First-principles data

formula; symmetry; system; functional; N(E) within ~0.2 eV of EF [states/eV per atom]
cobalt monoaluminide (CoAl); -; (110) slab, ≈10 Å thick, Al → Ti substitution at the outermost Al sites; GGA-PBE; 0.880
MoN; P63/mmc; (11-20) surface, 7.1 Å film; LDA; 0.606